We ran r²SCAN on LaNiCuAl5 intermetallic (Imm2) and found that its ħω_p is 4.57 eV, its root-mean-square Fermi velocity is 6.86 ×10⁵ m/s, its ρ_0λ product is 16.8 ×10⁻¹⁶ Ω m², its smallest intraband plasma frequency is 4.22 eV, its max. plasma freq. is 4.97 eV and its ρ_0λ along the best axis is 14.9 ×10⁻¹⁶ Ω m².
We ran r²SCAN on Rh3PdPt4 intermetallic (I4/mmm) and found that its n(Rh 4d) per atom summed over filled states is 8.2, its band center ε_4d − E_F of occupied Rh states is -2.72 eV, its n(Pd 4d) per atom summed over filled states is 9.2, its band center ε_4d − E_F of occupied Pd states is -3.06 eV, its n(Pt 5d) per atom summed over filled states is 8.9 and its band center ε_5d − E_F of occupied Pt states is -3.62 eV.
When AuGeF6 (P-1) is calculated with r²SCAN+rVV10, the single-crystal elastic constant C11 is 91.1 GPa, the single-crystal elastic constant C12 is 14.6 GPa, the single-crystal elastic constant C13 is 36.7 GPa, the single-crystal elastic constant C22 is 47.0 GPa, the single-crystal elastic constant C23 is 23.8 GPa and the single-crystal elastic constant C33 is 61.9 GPa.
When chromium thiochloride (R3m) is calculated with r²SCAN+rVV10, the formation energy is -1.28 eV/atom.
When CsNpGe2Br8 (R-3) is calculated with r²SCAN+rVV10 shifted to the HSE06 gap, the long-wavelength refractive index is 1.94, the high-frequency dielectric constant ε_∞ is 3.77, the refractive index at a wavelength of 589 nm is 2.01, the static electronic birefringence is 0.074, the refractive-index anisotropy at 589 nm is 0.100 and the Abbe number is 20.
We ran r²SCAN on Nd5Ir3 intermetallic (P4/ncc) and found that its n(Nd 5d) per atom summed over filled states is 2.2, its band center ε_5d − E_F of occupied Nd states is -2.32 eV, its n(Ir 5d) per atom summed over filled states is 8.1 and its band center ε_5d − E_F of occupied Ir states is -2.52 eV.
We ran r²SCAN+rVV10 on FeZr6Cl15 (Im-3m) and found that its n(Fe 3d) per atom summed over filled states is 6.9, its centroid of the occupied Fe 3d PDOS (E_VBM = 0) is -1.67 eV, its n(Zr 4d) per atom summed over filled states is 2.7, its n(Cl 3p) per atom summed over filled states is 5.4 and its centroid of the occupied Cl 3p PDOS (E_VBM = 0) is -4.13 eV.
We ran r²SCAN on silver technetium fluoride (Ag2TcF7) (C2/c) and found that its mean Tc spin magnetic moment including the spin polarization it induces is 2 μ_B.
We ran r²SCAN + SOC on potassium sodium scandium bromide (KNa2ScBr6) (R3) and found that its valence-band spin-splitting energy is 0.00 meV and its conduction-band spin splitting Δ_c is 3 meV.
When Ru2Ir3 intermetallic (C2/c) is calculated with r²SCAN, the CIE L* is 85, the a* value is -2, the b* value is -4 and the chroma (C*_ab) is 5.
When TaNbNiP (P21/m) is calculated with r²SCAN, the n(P 3p) per atom summed over filled states is 3.7 and the band center ε_3p − E_F of occupied P states is -5.32 eV.
When C4H16Cl4N2O2Pd (P21/c) is calculated with r²SCAN+rVV10, the n(N 2p) per atom summed over filled states is 3.6, the centroid of the occupied N 2p PDOS (E_VBM = 0) is -7.70 eV, the n(H 1s) per atom summed over filled states is 0.5, the centroid of the occupied H 1s PDOS (E_VBM = 0) is -6.38 eV, the n(Pd 4d) per atom summed over filled states is 8.8 and the centroid of the occupied Pd 4d PDOS (E_VBM = 0) is -1.41 eV.